DFT results

Crystal  System  Theory  Shortest Fe–O bond length, q = +1 [Å]  Δr(Fe) from the lattice site, q = +1 [Å]  Shortest Fe–O bond length, q = 0 [Å]  Δr(Fe) from the lattice site, q = 0 [Å]  Shortest Fe–O bond length, q = -1 [Å]  Δr(Fe) from the lattice site, q = -1 [Å]
LiNbO3-type TaLiO3  Fe_Li defect  DD-RSH-CAM  2.08  0.11  2.02  0.14  2.05  0.14